Computed values

We ran PBEsol on ZrNb3Ti4Ge4 (Amm2) and found that its formation enthalpy is -0.64 eV per atom. We ran PBEsol on Sc2HfN3 (Immm) and found that its D(E) averaged from about 0.2 eV below to about 0.2 eV above E$_F$ is 0.173 states/eV per atom, its arithmetic mean of the Voigt and Reuss shear moduli is 182.8 GPa, its Young's modulus (Voigt–Reuss–Hill average) is 436.1 GPa, its isotropically averaged Drude plasma energy is 5.777 eV, its ρ × λ (directional average) is 13.24 10⁻¹⁶ Ω m² and its Poisson's ratio (Hill) is 0.193. When trigonal CsRbSeF$_6$ (P3m1) is calculated with PBEsol, the Θ$_D$ (elastic) is 189.3 K. We ran SevenNet-l3i5 (machine-learned potential) on Sr2Cu3Ge (R-3m) (remark: without LO-TO splitting) and found that its highest phonon wavenumber at q = 0 (without LO–TO splitting) is 145 cm^-1.